Computed values

When Ag5CuSn2 (Pmm2) is calculated with PW91, the formation enthalpy is 0.03 eV atom⁻¹.

We ran PBE+D3(BJ) on ordered Sn0.5Ge1.5SiN4 (#6) and found that its formation enthalpy is -0.29 eV atom⁻¹.